First-principles data

- 4H-SiC (P63mc), N on C's site next to interstitial H, 4H polytype, charge +1, spin 1/2, on the quasi-cubic site of C, about Cs symmetry, nucleus: C with 4 Si at 1.89 to 1.90 Å and 1 H at 2.06 Å, 2.06 Å from the atom with the most spin, mean of 2 alike: PBEsol on HSE06 geometries (remark: this charge is never the stable one) carbon-13 contact hyperfine coupling 20.7 MHz, axial component b of the carbon-13 hyperfine tensor (A∥ = a + 2b) 5.96 MHz, Voronoi spin population of the atom 0.058 electrons